Relaxed structures from a DFT study of interstitial Ar in InAlP2 (P-4m2)

They can include metastable forms and reference structures, such as a clean host or a free molecule. Learned potentials proposed many of the starting structures, and made any amorphous part.

A periodic cell (Al24ArIn24P48, charge +1, atomic moments summing to 0.5 μB), relaxed in r2SCAN:
97
Lattice="0 8.0328 11.3876 8.0328 -12.0491 0 8.0328 12.0491 0" pbc="T T T"
In 8.062 -4.028 0.036
In 12.05 -4.045 0.002
In 8.066 0.009 0.029
In 4.025 3.996 0.011
In 12.06 4.037 0.006
P 2.834 -2.014 0.822
Ar 5.453 -1.961 1.443
P 8.035 -10.055 1.534
P 12.14 -2.014 1.505
P 4.015 1.952 1.54
P 8.061 2.02 1.548
P 12.049 2.021 1.542
P 8.037 6.025 1.546
P 12.056 6.071 1.548
P 7.881 10.03 1.52
P 8.068 -6.039 1.554
P 8.419 -2.01 1.589
P 4.021 6.003 1.557
Al 6.06 -6.006 2.815
Al 2.002 1.99 2.834
Al 6.052 1.991 2.81
Al 14.057 2.011 2.83
Al 6.03 6.014 2.847
Al 10.041 6.033 2.837
Al 10.064 -6.034 2.87
Al 10.299 -2.011 2.923
Al 10.06 2.01 2.859
Al 5.982 10.022 2.878
Al 9.818 10.032 2.877
Al 6.883 -2.004 3.352
P 2.025 -0.017 4.135
P 14.055 -0.002 4.125
P 2.018 3.994 4.136
P 6.014 3.991 4.12
P 10.038 4.027 4.132
P 14.038 4.033 4.106
P 10.046 8.034 4.144
P 6.093 -4.027 4.194
P 10.1 -4.031 4.184
P 6.1 0.026 4.193
P 10.095 0.013 4.179
P 6.038 8.009 4.163
In 4.031 -0.029 5.694
In 12.098 0.015 5.729
In 4.018 4 5.693
In 8.024 4.027 5.676
In 12.045 4.023 5.681
In 16.048 3.985 5.65
In 4.06 8.008 5.746
In 8.043 8.014 5.717
In 12.056 8.065 5.697
In 8.021 12.004 5.666
In 8.109 -4.059 5.764
In 8.102 0.111 5.758
P 7.997 -6.08 7.225
P 7.996 -1.965 7.188
P 4.019 1.988 7.231
P 12.044 2.028 7.248
P 12.032 6.034 7.221
P 7.973 14.008 7.175
P 8.037 2.08 7.304
P 4.017 5.992 7.27
P 8.01 6.005 7.256
P 4.032 10.041 7.255
P 8.024 10.026 7.25
P 12.038 10.043 7.257
Al 9.98 13.969 8.433
Al 6.018 -1.989 8.533
Al 9.998 -1.933 8.452
Al 1.966 5.996 8.49
Al 10.027 6.023 8.529
Al 14.025 6.019 8.527
Al 10.025 10.033 8.548
Al 6.011 14.037 8.534
Al 6.008 2.028 8.572
Al 10.056 2.032 8.566
Al 6.013 6.016 8.572
Al 6.029 10.019 8.568
P 1.831 8.096 9.642
P 9.876 15.965 9.66
P 6.03 0.009 9.84
P 10.054 0.011 9.834
P 10.041 4.035 9.848
P 14.025 4.002 9.806
P 10.037 8.022 9.828
P 14.025 8.04 9.798
P 6.026 12.035 9.844
P 10.055 12.037 9.831
P 5.998 4.032 9.905
P 5.997 8.011 9.897
In 3.804 3.871 11.195
In 3.794 8.171 11.173
In 8.045 -0.009 11.38
In 12.044 8.049 11.377
In 16.014 8.031 11.36
In 8.043 12.059 11.375
In 7.981 16.047 11.363

A periodic cell (Al12ArIn12P24), relaxed in r2SCAN:
49
Lattice="-4.0164 -8.0328 -5.6938 4.0164 -8.0328 5.6938 -8.0328 4.0164 5.6938" pbc="T T T"
In -4.018 -8.022 -5.668
Al -6.06 -6.006 -2.854
P -2.022 -8.175 -1.658
P -2.033 -3.833 -1.667
P -6.073 -8.025 -1.591
P -6.085 -3.994 -1.576
P -1.993 -12.041 -1.517
In -4.019 -12.028 -0.004
In -0.012 -12.029 0.048
In -4.106 -8.075 -0.009
Ar -2.035 -5.998 -0.003
In -8.066 -4.003 0.006
In -4.112 -3.926 -0.01
P -8.078 -6.031 1.52
P -8.055 -1.984 1.539
P -0.039 -1.996 1.549
P -0.038 -14.045 1.563
P -4.035 -10.038 1.566
P -0.022 -10.014 1.566
P -4.209 -6.004 1.647
P -4.057 -1.957 1.556
P 0.142 -5.992 1.658
Al -2.03 -10.011 2.846
Al -10.072 -6.111 2.787
Al -10.068 -1.993 2.806
Al -6.061 -1.984 2.841
Al -2.041 -1.997 2.824
Al -6.028 -10.024 2.866
Al -6.152 -6.019 2.913
Al -2.029 -6.001 2.893
P -6.051 -12.032 4.148
P -6.037 -3.983 4.138
P -2.011 -3.977 4.137
P -6.019 0.031 4.104
P -6.066 -8.031 4.178
P -2.028 -8.018 4.151
P 2.025 -7.993 4.172
In -4.038 -7.998 5.697
In -0.006 -7.999 5.684
In -7.997 -4.039 5.699
In -4.016 -3.974 5.675
In -4.03 0.001 5.678
In -7.992 0.075 5.667
P -4.013 -5.97 7.213
P -0.022 -5.999 7.234
P -3.986 -1.987 7.245
Al -2.023 -5.987 8.525
Al -6.023 -5.894 8.48
Al -5.933 -1.983 8.611

A periodic cell (Al24ArIn24P48), relaxed in r2SCAN:
97
Lattice="0 8.0328 11.3876 8.0328 -12.0491 0 8.0328 12.0491 0" pbc="T T T"
In 12.05 -4.01 0.003
In 8.082 -0.005 0.007
In 12.022 -0.004 0.009
Ar 2.015 -0.008 1.38
P 7.953 -9.994 1.533
P 4.112 -2.061 1.548
P 8.054 2.004 1.537
P 12.042 2.005 1.54
P 4.11 2.056 1.538
P 8.036 6.003 1.545
P 12.059 6.002 1.547
P 7.951 9.989 1.545
P 8.038 -6.009 1.55
P 8.058 -2.009 1.55
P 12.036 -2.007 1.554
P 4.024 6.038 1.553
Al 6.031 -6.03 2.849
Al 10.046 -5.993 2.841
Al 6.065 2.027 2.849
Al 10.046 1.993 2.835
Al 14.032 2.028 2.847
Al 6.032 6.021 2.849
Al 10.046 5.99 2.831
Al 6.066 -2.03 2.86
Al 10.045 -2.006 2.857
Al 2.013 2.089 2.907
Al 5.996 10.02 2.857
Al 10.045 9.964 2.919
P 6.033 0.003 4.136
P 10.051 0 4.141
P 14.065 0.004 4.133
P 10.05 3.991 4.125
P 6.046 -4.031 4.154
P 10.05 -4.006 4.156
P 6.045 4.02 4.151
P 14.053 4.019 4.153
P 2.019 4.077 4.17
P 6.023 8.02 4.153
P 10.049 7.966 4.168
P 2.017 0.01 4.259
In 8.042 -4.022 5.709
In 4.047 0.018 5.726
In 8.038 0.002 5.685
In 12.061 0.001 5.685
In 4.042 4.022 5.699
In 8.057 4 5.685
In 12.041 4.001 5.686
In 16.057 4.021 5.697
In 4.025 8.027 5.707
In 8.027 8.022 5.699
In 12.072 8.021 5.698
In 8.017 12.07 5.725
P 8.035 -6.031 7.246
P 8.035 -2.002 7.235
P 8.043 2.001 7.24
P 12.051 2.001 7.241
P 4.029 6.018 7.248
P 8.06 6 7.224
P 12.037 6.001 7.226
P 4.029 10.046 7.234
P 8.049 10.043 7.226
P 12.046 10.04 7.226
P 4.03 2.026 7.258
P 8.032 14.077 7.258
Al 6.013 -1.981 8.498
Al 10.048 -2.014 8.521
Al 6.038 2.014 8.537
Al 10.046 1.994 8.541
Al 2.015 6.028 8.534
Al 6.055 5.985 8.5
Al 10.047 6.011 8.538
Al 14.04 5.983 8.5
Al 10.047 10.046 8.531
Al 6.047 10.07 8.499
Al 6.022 14.064 8.535
Al 10.047 14.072 8.546
P 6.177 8.029 9.716
P 13.922 8.026 9.716
P 6.026 0.004 9.818
P 10.049 -0.009 9.838
P 2.017 4.023 9.848
P 6.046 4.012 9.832
P 10.051 4.006 9.832
P 14.05 4.009 9.833
P 2.021 8.035 9.778
P 10.053 8.029 9.816
P 6.038 12.055 9.819
P 10.049 12.052 9.823
In 4.254 8.028 11.265
In 15.853 8.026 11.251
In 8.025 0.025 11.378
In 4.041 3.991 11.385
In 8.047 4.023 11.386
In 8.042 12.041 11.374
In 12.055 12.041 11.375
In 4.039 12.074 11.38
In 8.024 16.04 11.384

A periodic cell (Al24ArIn24P48, charge +2), relaxed in r2SCAN:
97
Lattice="0 8.0328 11.3876 8.0328 -12.0491 0 8.0328 12.0491 0" pbc="T T T"
In 4.061 0.023 0
In 8.044 12.035 0.035
In 7.936 8.047 0.057
P 8.248 1.844 1.399
P 8.041 -6.043 1.533
P 4.044 -1.985 1.543
P 8.048 -2.045 1.527
P 12.045 -1.973 1.523
P 12.155 2 1.505
P 4.093 2.064 1.534
P 12.117 6.039 1.503
P 3.897 6.096 1.451
P 8.111 -10.045 1.557
P 8.029 10.017 1.613
P 8.069 5.713 1.724
Al 6.245 2.023 2.541
Al 6.056 -5.99 2.832
Al 10.007 -5.985 2.849
Al 6.053 -1.969 2.836
Al 10.046 -2.001 2.824
Al 10.176 1.953 2.808
Al 14.13 2.025 2.829
Al 5.763 6.342 2.793
Al 10.082 10.027 2.849
Al 2.083 1.984 2.854
Al 10.192 5.986 2.865
Al 5.988 10.136 2.851
P 6.952 4.452 3.218
P 6.049 -3.988 4.125
P 10.03 -4.001 4.135
P 2.033 -0.012 4.14
P 10.079 -0.015 4.131
P 6.069 0.094 4.059
P 2.031 4.025 4.128
P 10.307 3.963 4.089
P 14.112 4.039 4.099
P 10.069 8.005 4.119
P 14.077 0.059 4.155
P 5.988 8.177 4.184
Ar 5.479 3.085 5.128
In 8.049 0.032 5.647
In 8.333 4.142 5.579
In 8.033 -3.996 5.701
In 4.053 -0.01 5.657
In 12.069 -0.008 5.697
In 12.201 3.98 5.734
In 16.031 4.015 5.682
In 12.081 8.022 5.674
In 3.96 8.062 5.707
In 8.059 8.057 5.654
In 8.055 12.059 5.69
In 3.236 4.02 6.296
P 8.015 2.095 7.133
P 8.056 -1.972 7.216
P 12.102 6.012 7.226
P 8.027 6.05 7.188
P 8.054 10.045 7.218
P 12.099 10.036 7.206
P 8.06 -6.022 7.254
P 12.057 1.982 7.259
P 4.027 10.043 7.259
P 8.026 14.056 7.252
P 3.879 1.876 7.425
P 3.969 6.111 7.361
Al 6.061 -2.003 8.518
Al 10.041 -1.98 8.536
Al 6.033 2.03 8.531
Al 10.005 2.03 8.484
Al 6.05 5.999 8.547
Al 10.063 6.018 8.466
Al 6.049 10.028 8.52
Al 10.077 10.014 8.478
Al 6.021 14.025 8.543
Al 14.087 6.019 8.552
Al 1.952 6.075 8.67
Al 9.932 13.968 8.678
P 10.114 8.001 9.743
P 6.07 0.009 9.801
P 10.036 0.038 9.8
P 6.024 4.012 9.829
P 9.996 4.035 9.766
P 14.027 3.982 9.846
P 6.048 8.019 9.803
P 14.113 8.035 9.818
P 6.045 12.025 9.837
P 2.016 8.091 9.889
P 10.087 11.955 9.855
P 9.982 16.026 9.921
In 11.969 4.098 11.32
In 8.111 7.89 11.256
In 12.087 8.041 11.334
In 8.084 11.904 11.315
In 4.012 12.072 11.344
In 8.058 -0.019 11.375
In 4.026 4.047 11.385
In 8.04 3.988 11.374
In 12.115 12.05 11.37

A periodic cell (Al12ArIn12P24), relaxed in r2SCAN with forces of up to 0.14 eV/Å left:
49
Lattice="-4.0164 -8.0328 -5.6938 4.0164 -8.0328 5.6938 -8.0328 4.0164 5.6938" pbc="T T T"
Al -6.035 -5.901 -2.97
Al -2.063 -10.123 -2.908
P -6.125 -7.796 -1.689
P -2.164 -12.09 -1.552
P -2.056 -8.122 -1.628
P -2.022 -4.093 -1.622
P -6.003 -4.064 -1.524
In -4.16 -8.184 -0.178
In -8.069 -4.068 -0.047
In -3.969 -4.076 -0.009
In -0.057 -4.126 -0.032
In -4.021 -11.896 0.145
P -0.014 -6.273 1.365
P -4.092 -6.19 1.393
P -0.01 -14.123 1.461
P 0.014 -10.141 1.475
P -8.076 -6.07 1.513
P -8.051 -2.06 1.509
P -0.086 -2.119 1.549
P -4.011 -2.08 1.572
P -3.887 -9.918 1.698
Al -2.076 -6.977 2.263
Al -6.067 -10.071 2.744
Al -6.043 -6.128 2.77
Al -10.068 -2.087 2.784
Al -6.044 -2.06 2.813
Al -1.899 -10.16 2.903
Al 1.83 -6.098 2.917
Al -2.057 -1.832 2.931
Ar -1.947 -5.032 3.566
P -5.928 -4.115 4.029
P -6.05 -12.094 4.074
P -6.063 -8.093 4.086
P 1.979 -8.141 4.117
P -6.057 -0.062 4.122
P -1.955 -8.251 4.203
P -2.076 -2.658 5.123
In -7.971 -4.222 5.479
In -8.091 -8.124 5.594
In -4.062 -8.091 5.637
In 0.057 -8.078 5.74
In -4.026 -0.074 5.674
In -8.048 3.908 5.653
In -4.117 -3.922 5.826
P -4.009 -6.071 7.182
P -0.039 -6.005 7.189
P -4.232 -1.943 7.401
Al -6.02 -6.106 8.467
Al -2.023 -6.082 8.515

A periodic cell (Al12ArIn12P24), relaxed in r2SCAN with forces of up to 0.30 eV/Å left:
49
Lattice="-4.0164 -8.0328 -5.6938 4.0164 -8.0328 5.6938 -8.0328 4.0164 5.6938" pbc="T T T"
Al -2.043 -5.968 -2.833
Ar -6.183 -7.177 -2.208
P -2.093 -11.994 -1.556
P -2.064 -8.009 -1.581
P -1.98 -3.98 -1.536
P -5.947 -3.88 -1.431
P -6.005 -9.487 -0.54
In -0.058 -16.013 0.022
In -8.046 -4.012 0.012
In -3.968 -8.196 0.088
In -3.915 -4.006 0.08
P 0.016 -13.884 1.443
P 0.043 -10 1.531
P -8.032 -6.05 1.531
P -4.048 -6.096 1.483
P -0.029 -6.028 1.524
P -8.055 -2.007 1.581
P -4.011 -1.981 1.632
P -0.066 -1.962 1.594
P -3.834 -10.143 1.741
Al -2.055 -13.14 2.299
Al -2.053 -6.233 2.748
Al -6.004 -10.071 2.8
Al -10.062 -6 2.812
Al -6.015 -6.013 2.81
Al -6.039 -2.003 2.883
Al -1.862 -9.982 2.972
Al 1.877 -6.046 2.959
Al -2.04 -2.261 2.954
P -2.136 -4.332 4.019
P -5.979 -8.023 4.066
P -6.023 -4.027 4.132
P -6.048 -12.033 4.19
P 1.935 -8.053 4.212
P -1.978 -8.044 4.231
P -5.954 0.018 4.172
In -7.999 -7.903 5.539
In -8.045 -3.987 5.644
In -0.212 -3.812 5.551
In -4.035 -8.038 5.712
In -4.013 -4.017 5.723
In -7.998 0.049 5.714
In 0.001 -7.992 5.804
In -4.062 -0.184 5.889
P -0.101 -5.819 7.119
P -4.002 -6.04 7.28
P -4.162 -2.144 7.458
Al -6.009 -6.001 8.547
Al -1.999 -5.985 8.579

A periodic cell (Al24ArIn24P48, charge +2), relaxed in r2SCAN:
97
Lattice="0 8.0328 11.3876 8.0328 -12.0491 0 8.0328 12.0491 0" pbc="T T T"
In 4.03 -4.051 0.006
In 8.008 -4.053 0.01
In 7.969 -8.061 0.081
In 12.102 3.991 0.083
P 11.978 -2.047 1.442
P 8.093 10.01 1.443
P 3.999 1.921 1.532
P 8.042 1.921 1.528
P 3.991 5.966 1.508
P 8.048 5.965 1.501
P 8.021 -10.146 1.566
P 8.021 -6.047 1.597
P 4.008 -2.054 1.556
P 8.025 -2.055 1.555
P 12.047 1.905 1.565
P 12.042 6.006 1.599
Al 6.017 5.215 2.365
Al 6.018 10.078 2.474
Al 6.015 -2.136 2.843
Al 10.026 -2.041 2.844
Al 6.019 1.727 2.796
Al 2.007 1.944 2.849
Al 14.049 1.913 2.812
Al 10.039 10.006 2.847
Al 6.014 -6.119 2.884
Al 10.041 -6.088 2.873
Al 10.029 1.942 2.851
Al 10.019 5.958 2.878
P 10.071 -4.041 4.127
P 6.017 3.656 4.107
P 2.001 3.956 4.133
P 10.04 3.952 4.138
P 9.995 8.006 4.135
P 6.024 -4.114 4.162
P 6.023 -0.179 4.16
P 2.004 -0.047 4.152
P 10.042 -0.048 4.154
P 14.054 3.875 4.165
Ar 6.068 6.709 4.372
P 6.019 11.786 4.423
P 6.025 9.519 4.652
In 8.04 -4.032 5.692
In 4.02 -0.027 5.699
In 8.024 -0.025 5.699
In 4.005 3.991 5.67
In 8.036 3.995 5.671
In 12.033 3.994 5.702
In 12.034 8.013 5.687
In 8.039 16.05 5.7
In 11.932 0.042 5.825
In 3.867 8.319 5.829
In 8.145 12.104 5.82
In 8.189 8.328 5.862
P 4.045 6.086 7.141
P 7.997 6.089 7.149
P 8.041 -6.04 7.228
P 8.019 -2.03 7.244
P 4.03 1.996 7.233
P 8.01 1.998 7.23
P 12.031 6.007 7.226
P 12.055 10.018 7.245
P 12.021 2.044 7.312
P 8.053 14.1 7.315
P 3.938 10.172 7.465
P 8.1 10.201 7.474
Al 6.02 -2.016 8.536
Al 2.036 6.009 8.486
Al 6.018 6.02 8.502
Al 10.003 6.006 8.49
Al 14.051 6.017 8.501
Al 9.943 -1.995 8.633
Al 6.02 1.992 8.551
Al 9.986 2.005 8.56
Al 6.015 10.055 8.642
Al 10.128 10.056 8.632
Al 6.018 14.037 8.562
Al 10.085 14.05 8.564
P 2.048 4.012 9.82
P 6.021 4.011 9.819
P 9.992 4.011 9.822
P 14.053 4.011 9.802
P 2.019 7.997 9.804
P 6.024 7.997 9.831
P 10.025 7.997 9.801
P 14.052 8.014 9.798
P 6.02 -0.018 9.856
P 9.934 0.015 9.887
P 6.024 12.058 9.899
P 10.135 12.055 9.89
In 8.041 -4.045 11.303
In 12.04 3.962 11.304
In 12.033 8.004 11.306
In 8.1 11.955 11.347
In 8.032 16.012 11.306
In 4.009 7.96 11.365
In 8.04 7.959 11.365
In 3.944 11.956 11.351

A periodic cell (Al12ArIn12P24, charge +2), relaxed in r2SCAN with forces of up to 0.11 eV/Å left:
49
Lattice="-4.0164 -8.0328 -5.6938 4.0164 -8.0328 5.6938 -8.0328 4.0164 5.6938" pbc="T T T"
Al -2.027 -6.01 -2.872
Al -5.932 -6.362 -2.806
P -6.062 -4.119 -1.685
P -1.961 -11.981 -1.637
P -1.986 -7.992 -1.564
P -2.011 -3.978 -1.563
P -5.918 -8.175 -1.348
In -4.032 -11.028 -0.631
In -8.015 -4.019 -0.056
In -4.08 -3.788 -0.121
In -0.007 -12.054 -0.009
In -0.002 -8.034 0.009
In -8.024 -8.045 0.062
In -3.894 -7.655 0.065
In -0.116 -4.022 0.12
P -0.008 -14.11 1.496
Ar -3.975 -12.712 1.464
P 0.03 -10.056 1.525
P -4.008 -9.708 1.514
P -7.991 -5.988 1.516
P -8.044 -2.033 1.54
P -0.036 -6.053 1.587
P -4.045 -5.688 1.589
P -0.021 -1.974 1.574
P -4.099 -1.617 1.77
P -4.034 0.645 1.853
Al -1.999 -10.108 2.736
Al -6.017 -10.074 2.823
Al -9.978 -5.964 2.769
Al -2.026 -5.993 2.819
Al -6.047 -6.026 2.878
Al -2.024 -1.993 2.866
Al -6.149 -2.052 2.988
P -5.964 -12.187 4.028
P -2.156 -8.079 3.985
P 2.136 -8.046 3.999
P -6.032 -8.076 4.124
P -2.068 -4.003 4.109
P -6.016 -4.066 4.205
P -6.126 -0.138 4.368
In -0.013 -7.9 5.148
In -4.04 -8.077 5.686
In -4.007 -4.008 5.747
P -3.952 -6.084 7.201
P -4.009 -2.011 7.271
Al -5.966 -6.056 8.455
Al -6.032 -1.973 8.491
Al -2.079 -6.348 8.626
In -3.938 -4.052 11.323

A periodic cell (Al12ArIn12P24, charge +1, atomic moments summing to 0.5 μB), relaxed in r2SCAN with forces of up to 0.19 eV/Å left:
49
Lattice="-4.0164 -8.0328 -5.6938 4.0164 -8.0328 5.6938 -8.0328 4.0164 5.6938" pbc="T T T"
In -3.939 -7.816 -5.469
Al -6.065 -6.035 -2.821
P -2.087 -11.91 -1.6
P -6.034 -8.078 -1.586
P -6.07 -4.035 -1.555
P -1.996 -8.107 -1.521
P -1.973 -4.251 -1.508
In -8.107 -4.112 -0.061
In -4.038 -8.067 -0.02
In -4.051 -4.052 -0.044
P -0.004 -10.117 1.445
P -4.042 -10.063 1.543
P -8.065 -6.107 1.49
P -4.028 -6.055 1.515
P -0.001 -6.039 1.522
P -8.044 -2.098 1.48
P -4.005 -2.027 1.49
P -0.033 -1.973 1.503
P 0.06 -13.874 1.722
Al -6.077 -10.115 2.792
Al -1.997 -10.135 2.778
Al -6.052 -6.084 2.773
Al -2.015 -6.053 2.796
Al -10.061 -5.963 2.775
Al 1.975 -5.841 2.799
Al -6.032 -2.07 2.768
Al -2.02 -2.045 2.823
Al -9.966 -2.15 2.895
Ar 2.415 -9.161 3.716
P -1.906 -8.11 4.013
P -6.17 -12.083 4.143
P -6.055 -8.104 4.05
P -6.043 -4.076 4.054
P -2.034 -4.062 4.108
P -6.043 -0.079 4.094
P 1.933 -6.821 4.909
In -3.947 -8.252 5.455
In -8.092 -8.08 5.555
In -4.072 -4.131 5.628
In -4.035 -0.095 5.647
In -7.978 -4.029 5.66
In -0.055 -4.032 5.695
In -7.985 0.002 5.689
In -0.142 -7.935 5.827
P -3.975 -6.275 7.018
P -4.074 -2.12 7.202
P -0.12 -5.94 7.378
Al -6.034 -6.979 7.937
Al -2.133 -6.082 8.573

A periodic cell (Al24ArIn24P48, charge +1, atomic moments summing to 0.5 μB), relaxed in r2SCAN:
97
Lattice="0 8.0328 11.3876 8.0328 -12.0491 0 8.0328 12.0491 0" pbc="T T T"
In 12.052 -3.992 0.037
In 0.024 0.034 0.027
In 4.037 -0.007 0.005
In 8.075 -0.029 0.043
In 4.022 3.996 0.042
In 8.038 3.996 0.023
P 6.816 -6.03 0.704
P 4.034 -2.021 1.547
P 8.032 6.03 1.52
P 11.792 6.016 1.496
P 8.069 -9.976 1.575
P 8.066 -2.083 1.563
P 12.085 -1.987 1.561
P 4.06 1.994 1.569
P 8.054 1.992 1.574
P 12.066 2.016 1.556
P 4.212 6.027 1.58
P 8.042 10.056 1.554
Ar 8.933 -5.981 2.261
Al 5.714 -6.034 2.779
Al 6.038 -2.031 2.84
Al 14.071 2.029 2.847
Al 10.051 10.047 2.839
Al 10.097 -2.023 2.851
Al 2.07 2.031 2.858
Al 6.057 2.002 2.88
Al 10.061 2.004 2.862
Al 6.156 6.025 2.89
Al 9.924 6.015 2.883
Al 6.051 10.05 2.867
Al 2.887 6.033 3.476
P 6.059 -4.064 4.096
P 2.009 0.011 4.13
P 6.041 -0.023 4.143
P 10.049 -0.015 4.142
P 14.068 0.018 4.142
P 14.086 4.054 4.113
P 10.043 8.035 4.131
P 6.076 4.011 4.186
P 10.058 4.006 4.166
P 6.079 8.045 4.173
P 10.212 -3.934 4.308
P 2.17 3.959 4.308
In 8.06 -4.045 5.687
In 4.017 -0.034 5.673
In 8.043 -0.017 5.699
In 12.06 0.022 5.691
In 8.079 4.005 5.745
In 12.083 4.023 5.702
In 0.024 4.055 5.7
In 8.081 8.048 5.726
In 12.065 7.984 5.652
In 8.04 12.058 5.694
In 4.168 8.17 5.843
In 4.162 3.947 5.858
P 8.037 -2.033 7.232
P 12.047 2.016 7.248
P 4.006 6.071 7.232
P 12.007 9.982 7.181
P 8.013 14.074 7.228
P 8.029 -6.014 7.261
P 4.011 1.919 7.289
P 8.039 1.981 7.268
P 8.052 6.034 7.261
P 12.06 6.021 7.257
P 4.053 10.146 7.347
P 8.03 10.059 7.255
Al 5.975 -2.099 8.448
Al 6.015 1.972 8.537
Al 2.003 6.049 8.546
Al 6.005 6.107 8.493
Al 10.035 10.019 8.531
Al 6.016 14.063 8.547
Al 10.006 14.051 8.539
Al 10.032 -1.991 8.566
Al 10.045 2.007 8.554
Al 10.056 6.017 8.56
Al 14.055 6.018 8.565
Al 6.064 10.08 8.605
P 5.898 -0.114 9.694
P 5.886 4.083 9.679
P 1.974 4.027 9.804
P 10.056 8.024 9.848
P 14.081 8.023 9.849
P 2.021 8.05 9.848
P 10.002 12.03 9.811
P 10.037 0.019 9.88
P 10.037 4.001 9.873
P 14.043 4.009 9.85
P 6.063 8.054 9.871
P 6.028 12.083 9.88
In 7.893 -0.124 11.214
In 7.886 4.13 11.194
In 3.967 4.027 11.357
In 12.067 8.05 11.386
In 11.999 12.025 11.357
In 8.024 16.089 11.384

A periodic cell (Al12ArIn12P24), relaxed in r2SCAN with forces of up to 0.22 eV/Å left:
49
Lattice="-4.0164 -8.0328 -5.6938 4.0164 -8.0328 5.6938 -8.0328 4.0164 5.6938" pbc="T T T"
Al -6.033 -5.905 -2.976
Al -2.065 -10.123 -2.913
P -6.126 -7.802 -1.693
P -2.057 -8.118 -1.634
P -2.024 -4.093 -1.624
P -2.166 -12.086 -1.547
P -5.997 -4.07 -1.529
In -4.162 -8.176 -0.183
In -8.067 -4.068 -0.06
In -3.966 -4.066 -0.011
In -0.057 -4.124 -0.034
In -4.012 -11.882 0.154
P -0.028 -6.26 1.379
P -4.088 -6.178 1.391
P -0.01 -14.119 1.458
P 0.026 -10.15 1.466
P -8.079 -6.069 1.507
P -8.051 -2.064 1.504
P -0.087 -2.112 1.543
P -3.999 -2.08 1.579
P -3.877 -9.899 1.704
Al -2.085 -6.992 2.265
Al -6.069 -10.072 2.714
Al -6.044 -6.12 2.761
Al -10.068 -2.084 2.778
Al -6.044 -2.064 2.805
Al -1.881 -10.168 2.897
Al 1.815 -6.093 2.924
Al -2.05 -1.85 2.942
Ar -1.972 -5.087 3.677
P -5.94 -4.113 4.036
P -6.046 -12.093 4.056
P -6.057 -8.093 4.068
P 1.979 -8.139 4.116
P -6.061 -0.066 4.116
P -1.942 -8.27 4.211
P -2.077 -2.639 5.16
In -7.984 -4.215 5.485
In -8.083 -8.127 5.578
In -4.06 -8.097 5.624
In -8.044 3.915 5.644
In 0.064 -8.082 5.747
In -4.028 -0.08 5.669
In -4.134 -3.913 5.834
P -4.009 -6.073 7.173
P -0.034 -5.999 7.183
P -4.246 -1.936 7.405
Al -6.015 -6.106 8.465
Al -2.021 -6.088 8.505

A periodic cell (Al12ArIn12P24, charge +2), relaxed in HSE06:
49
Lattice="-4.0164 -8.0328 -5.6938 4.0164 -8.0328 5.6938 -8.0328 4.0164 5.6938" pbc="T T T"
Al -6.082 -6.211 -2.985
Al -2.066 -10.076 -2.867
P -2.018 -4.065 -1.685
P -2.137 -12.073 -1.567
P -2.048 -8.071 -1.593
P -6.039 -4.331 -1.545
P -6.1 -8.36 -1.329
In -3.972 -4.085 -0.109
In -0.091 -12.151 -0.038
In -3.987 -8.037 0.003
In -8.057 -4.029 -0.031
In -3.929 -11.772 0.141
P -0.035 -6.149 1.432
P 0.044 -2.086 1.371
P -4.102 -2.043 1.39
P -0.041 -14.196 1.487
P -0.02 -10.139 1.48
P -4.022 -6.029 1.536
P -8.045 -2.022 1.501
P -8.071 -5.968 1.585
P -3.956 -9.903 1.733
Al -2.036 -6.915 2.354
Al -2.024 -2.038 2.409
Al -6.042 -6.098 2.84
Al -10.067 -2.076 2.767
Al -6.043 -2.033 2.798
Al -1.938 -10.365 2.872
Al -6.054 -10.035 2.879
Al 1.864 -6.079 2.896
P -6.001 -12.082 4.068
P -2.027 -8.424 4.144
P 1.984 -8.119 4.07
P -5.986 -4.05 4.063
P -6.026 -0.025 4.08
P -6.085 -8.058 4.164
Ar -1.964 -5.389 4.351
P -2.074 -2.587 4.594
In 0 -8.049 5.598
In -8.011 -4.155 5.563
In -8.079 -0.114 5.56
In -4.062 -8.048 5.663
In -4.196 -3.728 5.798
In -4.175 0.06 5.799
P -0.049 -6.014 7.126
P -3.989 -5.949 7.104
P -4.143 -1.862 7.424
Al -6.01 -6.069 8.41
Al -2.028 -6.044 8.47
In -4.007 -4.077 11.243

A periodic cell (Al12ArIn12P24, charge +1, net moment 1 μB), relaxed in HSE06:
49
Lattice="-4.0164 -8.0328 -5.6938 4.0164 -8.0328 5.6938 -8.0328 4.0164 5.6938" pbc="T T T"
Al -2.061 -10.099 -2.899
Al -6.058 -6.014 -2.943
P -2.027 -4.073 -1.651
P -2.153 -12.072 -1.554
P -2.048 -8.092 -1.624
P -6.117 -7.952 -1.621
P -6.027 -4.151 -1.527
In -0.075 -12.133 -0.072
In -4.096 -8.077 -0.142
In -3.969 -4.052 -0.053
In -0.068 -4.111 -0.071
In -8.067 -4.048 -0.029
In -3.948 -11.839 0.195
P -0.017 -6.209 1.385
P -0.035 -14.136 1.468
P -0.017 -10.121 1.463
P -4.041 -6.104 1.453
P -8.065 -6.039 1.531
P -4.044 -2.05 1.5
P -0.043 -2.101 1.484
P -8.052 -2.039 1.509
P -3.96 -9.866 1.693
Al -2.049 -6.99 2.279
Al -2.045 -1.878 2.748
Al -6.068 -10.057 2.843
Al -6.034 -6.117 2.792
Al -10.078 -2.07 2.768
Al -6.044 -2.036 2.805
Al -1.944 -10.261 2.861
Al 1.867 -6.073 2.891
Ar -1.831 -5.376 4.037
P -5.951 -4.085 4.038
P -6.039 -12.086 4.096
P -6.073 -8.071 4.129
P 1.987 -8.114 4.089
P -6.061 -0.039 4.112
P -1.992 -8.375 4.174
P -2.081 -2.833 4.858
In -7.99 -4.177 5.5
In -4.06 -8.081 5.645
In -8.051 3.931 5.628
In 0.031 -8.065 5.67
In -4.075 -0.007 5.686
In -4.185 -3.878 5.841
P -4.005 -6.037 7.157
P -0.049 -6.008 7.164
P -4.158 -1.901 7.376
Al -6.034 -6.083 8.443
Al -2.028 -6.058 8.504
